Computed values

According to DFT-HSE06, Al5Ti2 (C2/m, monoclinic) has a formation energy per atom of -0.34 eV/atom.
According to r²SCAN+D3(BJ), ordered Nb2Te0.75Se0.25 (I4mm, tetragonal) has a formation energy per atom of -0.41 eV/atom.
According to BLYP, Ga3NiRh2 (P4/mmm, tetragonal) has a formation energy per atom of -0.37 eV/atom.
According to RPA@r²SCAN, Ir3Ru (P-6m2, hexagonal) (remark: doubtful: it includes the strain energy of another functional's geometry) has a formation energy per atom of 0.00 eV/atom.
According to DFT-PBEsol, LiO4PZn (I-4, tetragonal) has a formation energy per atom of -2.20 eV/atom.
According to vdW-DF-cx, Sb3ScSe2Te4 (R3m, rhombohedral) (remark: doubtful: it includes the strain energy of another functional's geometry) has a formation energy per atom of -0.50 eV/atom.
At the rev-vdW-DF2 level, ordered Mg0.5Zn1.5Pt (P6/mmm, hexagonal) shows a formation energy per atom of -0.45 eV/atom.
At the rVV10 level, ordered Ba0.5Sr0.5Pb2As2 (P2/m, monoclinic) shows a formation energy per atom of -0.56 eV/atom.
According to PET-OMAD-S (machine-learned potential), MoV4 (R-3m, rhombohedral) has a formation energy per atom of -0.07 eV/atom.
According to N12, Al4CuLa2Pd (Amm2, orthorhombic) has a formation energy per atom of -0.60 eV/atom.
At the DFT-r2SCAN level, ordered InP0.25As0.75 (P3m1, trigonal) shows a formation energy per atom of -0.38 eV/atom.
At the SCAN level, AuPtY2 (P4/mmm, tetragonal) shows a formation energy per atom of -1.28 eV/atom.
According to DFT-r2SCAN, AsMgPt5 (P4/mmm, tetragonal) has a formation energy per atom of -0.53 eV/atom.
At the MS-B86bl level, AlBNP (Pmm2, orthorhombic) shows a formation energy per atom of -0.30 eV/atom.
At the DFT-r2SCAN level, CdO6Zn5 (P31m, trigonal) shows a formation energy per atom of -1.55 eV/atom.
According to DFT-PBEsol, Cu2SiTe3 (Imm2, orthorhombic) has a formation energy per atom of -0.04 eV/atom.